Computed values

| Compound | Symmetry | Case | Method | Remark | Result |
|---|---|---|---|---|---|
| BiSF(11-20) | #186 | 6.0-Å-thick slab | HSE06 | - | average nearest-neighbor distance 2.328 Å; distance between the top and bottom atomic planes of the slab 4.481 Å; smallest interatomic separation 2.092 Å |
| CaMg3(10-11) | #194 | 15.7-Å-thick slab | PBEsol | - | calculated energy band gap 0.00 eV |
| La2NBi | P4/nmm | (100) surface, 4.8 Å film | HSE06 | doubtful: this k-mesh is coarse for a metal | ionization potential (IP) 3.35 eV |
| Ga6NPAs4 | #8 | neutral vacant gallium site (VGa) (site 4 of 6), vs. pure elements, 36 atoms/cell | HSE06 | doubtful: it includes the strain energy of another functional's geometry | E_f 4.12 eV |